* (001)Si/HfO<sub>2</sub> structure, added Sb atom (bonded to 1 O at 2.02 Å and 2 Si at 2.61 to 2.62 Å; 0.1 Å into the Si from the interface) at a Si dangling bond (backed by two Si and one O) with Sb in place of the Si (charge 0; 0.1 Å into the Si from the interface) in a stack: PBEsol ΔSCF on HSE06 geometries (remark: atoms' shifts narrowly missed their lab check; one small model of the interface) difference of the Sb 3d binding energy from that of gaseous SbH3 (the solid's counted from the valence band maximum of Si, and the gas's from the vacuum level) -6.83 eV
* CF<sub>2</sub> adsorbed on bare 4H-SiC(11-20), coverage 0.93 per nm², reacted: split into CF (on C and Si) and F (on Si), 1 C-F bond opened: HSE06-D3//r2SCAN+rVV10 (remark: the same calculation in r2SCAN+rVV10 missed its lab check; other products may be lower) adsorption energy of the reacted state relative to the gas-phase molecule (negative if exothermic) -4.45 eV
* amorphous oxide of In and Ga in the atomic ratio 1:5, O atom (bonded to 3 Ga; to 2 Ga without the defect; 3.30 Å from the defect) at interstitial H (charge -1; as a hydroxyl; nearest metals Ga at 2.3 Å, Ga at 2.5 Å, Ga at 2.6 Å, Ga at 2.7 Å and Ga at 2.9 Å): r2SCAN (remark: not checked against measurements; a learned potential made the glass; metals trap two of the electrons, and in HSE06 such forms are almost never as stable as charge +1; includes a lasting rearrangement of the glass; without the cell's charged background, about 0.2 eV higher per unit of positive charge; with the core hole its sign may differ) initial-state ΔBE(O 1s) vs. the O mean in the defect-free film -0.71 eV, initial-state oxygen 1s core-electron binding energy minus that of the same atom without the defect 0.08 eV
* initially bare α-quartz SiO2(0001), closed by siloxane bridges, after replacing 0.7 O per nm² by S, 1.44 nm² surface cell: r2SCAN+rVV10 number of broken back bonds per cell 0